Compound; Symmetry; Case; Method; Remark; Result; observed
monoclinic La₆NO₅; C2/m; (010) facet, film thickness 16.3 Å; r2SCAN; -; workfunction 2.82 eV; -
trigonal SrLaCu₂As₂; P3̄m1; Sr-site Sc, substituted fraction x = 1/4; HSE06; -; substitution energy 1.14 eV; -
monoclinic Ti₃Nb₂CN₄; C2/m; -; SevenNet-l3i5 (machine-learned potential); -; "isotropic shear modulus μ (Hill approximation) 139.6 GPa; polycrystalline Young's modulus (Hill) 358.8 GPa; isotropic Poisson ratio (VRH) 0.285"; -
GeSi4C4Sn; Cm; -; HSE12; -; density of states within about 0.4 eV of the Fermi energy 0.074 states/eV per atom; -
trigonal Ga₅AlP₃As₃; P3m1; neutral vacancy on the As sublattice (site 1 of 3), cell size N_atoms = 36; HSE06; -; "computed energy gap between occupied and unoccupied states 0.000 eV; maximum spin magnetic moment on a single atom 0.127 μ_B"; -
tetragonal Pd₃Te; I4̄; -; MACE-MPA-0 (machine-learned potential); -; "elastic stiffness constant C44 11.22 GPa; isotropic Poisson ratio (VRH) 0.454; polycrystalline longitudinal sound velocity 3.615 km s⁻¹; polycrystalline shear wave velocity 1.051 km s⁻¹; elastic-constant Debye temperature T_D 137.0 K"; -
tetragonal La₂IrRh₃Ga₄; P4̄m2; -; PBEsol; -; density of states within about 0.4 eV of the Fermi energy 0.501 states/eV per atom; -
tetragonal TaPd₂; I4/mmm; -; PET-MAD-S 1.6 (machine-learned potential); -; formation energy -0.44 eV/atom; -
rhombohedral In₄Te₂SeS; R3m; In-site Sn (site 1 of 4), substituted fraction x = 1/16; HSE06+D3(BJ); -; "computed maximum gap around the Fermi energy 0.484 eV; computed energy gap between occupied and unoccupied states 0.000 eV"; -
rhombohedral Mg₂Ga; R32; -; AM05; doubtful: it includes the strain energy of another functional's geometry; formation energy -0.07 eV/atom; Mg2Ga (P-62c): formation enthalpy -27.2 kJ/mol (derived from measured fusion and liquid mixing enthalpies, fusion and mixing calorimetry)
orthorhombic Ca₇Sn₂GeN₂; Cmmm; neutral Sn-on-Ca antisite (site 1 of 4), cell size N_atoms = 24; r2SCAN+SOC; -; density of states within about 0.4 eV of the Fermi energy 0.189 states/eV per atom; -
monoclinic Ba₂Mg₃Si₄; C2/m; Mg-site Al (site 2 of 3), Al doping level: 16.7%; MS0; -; density of states within about 0.4 eV of the Fermi energy 0.273 states/eV per atom; -
galena (PbS); Fm-3m; Rh substituting for Pb, 1 in 16; mTASK; -; computed energy gap between occupied and unoccupied states 0.000 eV; -
orthorhombic Ti₂B₃; Cmcm; neutral vacancy on the B sublattice (site 1 of 3), cell size N_atoms = 50; optPBE-vdW; -; density of states within about 0.4 eV of the Fermi energy 0.388 states/eV per atom; -
orthorhombic MnBiSe₂Br; Pnma; -; r2SCAN; not the ground state; cell volume per atom 26.3 Å³ per atom; -
rhombohedral GeSi₁₁; R3; Ge-site As, substituted fraction x = 1/4; SCAN; -; "computed maximum gap around the Fermi energy 0.555 eV; computed energy gap between occupied and unoccupied states 0.000 eV"; -
tetragonal ZrTiAg; P4/nmm; (110) facet, film thickness 9.8 Å; PBEsol; -; surface energy 1.82 J/m2; -
rock-salt InAs; Fm-3m; Au substituting for In, 1 in 27; optPBE-vdW; doubtful: it includes the strain energy of another functional's geometry; substitution energy 0.60 eV; -
Sr2ZnGa4Ge3; P-4m2; neutral Ge-on-Ga antisite (site 3 of 3), 30-atom cell, from the pure elements; r2SCAN; -; formation energy 0.37 eV; -
monoclinic NiCu₅Al₄; Cm; neutral vacancy on the Cu sublattice (next to 6 Al, 4 Cu and 2 Ni), cell size N_atoms = 30; r2SCAN; -; "average outward relaxation of the first-neighbor shell around the defect -0.037 angstrom; maximum host-atom displacement 0.255 angstrom"; -
orthorhombic W₅Ag₃; Immm; (100) facet, film thickness 8.3 Å; r2SCAN+SOC; -; density of states within about 0.2 eV of the Fermi energy 0.751 states/eV per atom; -
rhombohedral SrPdBi₂O₆; R3; Bi-site Te (site 2 of 2), substituted fraction x = 1/8; HSE06; doubtful: the cells may differ in a second way, such as a distortion that only some of them made, so their differences needn't come from the stated change; "computed maximum gap around the Fermi energy 1.240 eV; computed energy gap between occupied and unoccupied states 1.240 eV"; -
tetragonal AuCuIn; I4/mmm; -; PET-MAD-S 1.6 (machine-learned potential); without LO-TO splitting; maximum zone-center phonon frequency (no LO-TO splitting) 179 cm-1; -
Zr2PdSi2; Immm; (100) surface, 3.8 Å film; HSE06; doubtful: it includes the strain energy of another functional's geometry; surface energy 2.20 J/m2; -
trigonal YAgS₂; P3m1; (112̄0) facet, film thickness 4.0 Å; vdW-DF3-opt1; -; ionization energy 5.75 eV; -
rhombohedral As₁₀Te₃; R3̄m; neutral vacancy on the As sublattice (site 1 of 5), 52-atom simulation cell, As-rich chemical potentials; PET-MAD-S 1.6 (machine-learned potential); doubtful: it includes the strain energy of another functional's geometry; formation energy 1.08 eV; -
monoclinic InGaSSe; C2/m; Ga-site Pb, substituted fraction x = 1/6; HLE16; -; "total spin moment m_s of the cell 0.998 μ_B; maximum spin magnetic moment on a single atom 0.326 μ_B"; -
Ba4SiGe3N8; P-4; -; r2SCAN; -; cell volume per atom 15.5 Å³ per atom; -
tetragonal Ru₂FeAl; P4/mmm; -; r2SCAN; -; "density of states within about 0.4 eV of the Fermi energy 0.589 states/eV per atom; degree of spin polarisation around E_F 16.22 %; maximum spin magnetic moment on a single atom 2.911 μ_B"; -
cubic LiYPtGe; F4̄3m; -; PET-OMAD-S (machine-learned potential); -; cell volume per atom 16.9 Å³ per atom; -
Heusler LiNi₂Ge; -; Ni-site Zn, substituted fraction x = 1/16; PBEsol; -; density of states within about 0.4 eV of the Fermi energy 0.551 states/eV per atom; -
Ba2FeGe2O7; P-421m; neutral Fe vacancy, 48-atom cell; HSE06; -; "computed maximum gap around the Fermi energy 1.681 eV; computed energy gap between occupied and unoccupied states 0.927 eV; total spin moment m_s of the cell 14 μ_B; maximum spin magnetic moment on a single atom 4.018 μ_B"; -